N vacancy with added F near the interface of SiO2 on the polar faces of GaN, 1.3 Å into the GaN from interface 1, the Ga face, (0001), of GaN against SiO2
functional: r²SCAN
remark: one site in one model; a metastable level in HSE06; its depth differs with its charge; the same calculation in HSE06 missed its lab check
ε(+2/+1) − E_VBM, GaN: 1.54 eV
ε(+1/0) − E_VBM, GaN: 1.54 eV

oxygen vacancy near the Al₂O₃/GaN(0001) interface, 1.1 Å into the amorphous Al2O3 from interface 1, the Ga face, (0001), of GaN against Al2O3, at a site bonded to 2 Al + 1 Ga
functional: TASK
remark: one site in one model; a metastable level in HSE06; includes a wider rearrangement of the stack; not converged with the cell's size; the same calculation in HSE06 missed its lab check
ε(+1/0) − E_VBM, GaN: 1.58 eV

interstitial hydrogen close to the interface between pseudomorphic Al₀.₂₅Ga₀.₇₅N and GaN(0001), 5.3 Å into the GaN from interface 1, the Ga face, (0001), of GaN against Al0.25Ga0.75N, bonded to 1 N at charge +1, bonded to 3 Ga at charge -1
functional: HSE06
remark: one site in one model; this method missed its lab check
ε(+1/-1) − E_VBM, GaN: 2.87 eV
(+1/-1) charge transition level below the CBM of GaN: 0.34 eV
ε(+1/-1) − E_VBM, Al₀.₂₅Ga₀.₇₅N: 3.13 eV
(+1/-1) charge transition level below the CBM of Al₀.₂₅Ga₀.₇₅N: 0.58 eV